With r2SCAN+rVV10, we obtain for BaPb2O2Te in P21/m an O 2p orbital occupancy per atom of 5.1, an occupied O 2p band center relative to the valence band maximum of -2.58 eV, a Te 5s orbital occupancy per atom of 1.8, an occupied Te 5s band center relative to the valence band maximum of -9.92 eV, a Te 5p orbital occupancy per atom of 4.7 and an occupied Te 5p band center relative to the valence band maximum of -1.21 eV.
Calculations on ScAlB3 in Cmcm, #63 with r²SCAN yield a Sc 3d orbital occupancy per atom of 1.9, a normalized first moment of the occupied Sc 3d projected density of states about EF of -3.06 eV, an Al 3p orbital occupancy per atom of 1.7, a normalized first moment of the occupied Al 3p projected density of states about EF of -6.20 eV, a B 2p orbital occupancy per atom of 2.6 and a normalized first moment of the occupied B 2p projected density of states about EF of -4.47 eV.
With r2SCAN+rVV10, we obtain for RbSrBrCl2 in P4/mbm a Rb 4p orbital occupancy per atom of 6.0, an occupied Rb 4p band center relative to the valence band maximum of -8.81 eV, a Br 4p orbital occupancy per atom of 5.8, an occupied Br 4p band center relative to the valence band maximum of -0.71 eV, a Cl 3p orbital occupancy per atom of 5.8 and an occupied Cl 3p band center relative to the valence band maximum of -0.85 eV.
Calculations on K3NaOsO6 in R-3c with r²SCAN yield a K 3p orbital occupancy per atom of 6.0, an occupied K 3p band center relative to the valence band maximum of -11.61 eV, an Os 5d orbital occupancy per atom of 4.6, an occupied Os 5d band center relative to the valence band maximum of -5.30 eV, an O 2p orbital occupancy per atom of 4.9 and an occupied O 2p band center relative to the valence band maximum of -1.76 eV.
With r²SCAN, we obtain for MoIr5Ga4 in P4/mmm, #123 a Mo 4d orbital occupancy per atom of 5.1, a normalized first moment of the occupied Mo 4d projected density of states about EF of -3.22 eV, an Ir 5d orbital occupancy per atom of 8.0, a normalized first moment of the occupied Ir 5d projected density of states about EF of -3.43 eV, a Ga 4s orbital occupancy per atom of 1.0 and a normalized first moment of the occupied Ga 4s projected density of states about EF of -8.52 eV.
Calculations on BaMnO2At in Cmcm with r2SCAN+U+rVV10 yield a Ba 5p orbital occupancy per atom of 5.9, an occupied Ba 5p band center relative to the valence band maximum of -11.61 eV, a Mn 3d orbital occupancy per atom of 5.0, an occupied Mn 3d band center relative to the valence band maximum of -3.73 eV, an O 2p orbital occupancy per atom of 5.2 and an occupied O 2p band center relative to the valence band maximum of -2.96 eV.
Calculations on HfTi2InB in P4/mmm with r²SCAN yield an In 5p orbital occupancy per atom of 2.7, a normalized first moment of the occupied In 5p projected density of states about EF of -2.22 eV, a B 2p orbital occupancy per atom of 2.7 and a normalized first moment of the occupied B 2p projected density of states about EF of -2.58 eV.
With r²SCAN, we obtain for Sc3MgCu2 in P4/mmm, #123 a Sc 3d orbital occupancy per atom of 2.0, a normalized first moment of the occupied Sc 3d projected density of states about EF of -1.65 eV, a Cu 3d orbital occupancy per atom of 9.7 and a normalized first moment of the occupied Cu 3d projected density of states about EF of -3.42 eV.
Calculations on Fe5Sn(PO4)6 in R3, #146 with r2SCAN+U yield a P 3p orbital occupancy per atom of 1.0, an occupied P 3p band center relative to the valence band maximum of -6.25 eV, an O 2p orbital occupancy per atom of 5.1 and an occupied O 2p band center relative to the valence band maximum of -4.04 eV.
Calculations on Sc4RhGe8 in Pmm2 with r²SCAN yield a Sc 3d orbital occupancy per atom of 1.9, a normalized first moment of the occupied Sc 3d projected density of states about EF of -2.01 eV, a Rh 4d orbital occupancy per atom of 8.4, a normalized first moment of the occupied Rh 4d projected density of states about EF of -3.16 eV, a Ge 4s orbital occupancy per atom of 1.4 and a normalized first moment of the occupied Ge 4s projected density of states about EF of -8.59 eV.
With r²SCAN, we obtain for LaPdF7 in P2_1/c, #14 a La 5d orbital occupancy per atom of 0.9, an occupied La 5d band center relative to the valence band maximum of -2.87 eV, a La 4f orbital occupancy per atom of 0.2, an occupied La 4f band center relative to the valence band maximum of -2.12 eV, a Pd 4d orbital occupancy per atom of 7.5 and an occupied Pd 4d band center relative to the valence band maximum of -3.29 eV.
With r²SCAN, we obtain for La3FeGa3Ge2 in P-62m a La 5d orbital occupancy per atom of 2.2, a normalized first moment of the occupied La 5d projected density of states about EF of -2.34 eV, a La 4f orbital occupancy per atom of 0.2, a normalized first moment of the occupied La 4f projected density of states about EF of -1.52 eV, a Fe 3d orbital occupancy per atom of 6.7 and a normalized first moment of the occupied Fe 3d projected density of states about EF of -2.20 eV.